formula  system  functional  remark  quadrupole coupling C_Q of ⁶⁷Zn [MHz]
amorphous gallium-zinc oxide (1:2 Ga:Zn)  Zn atom (bonded to 4 O at 1.87 to 2.14 Å), defect-free, quenched sample 7  LAK on r2SCAN geometries  such values missed their lab check; a learned potential made the glass; the sign means little, as η is near 1  -24.1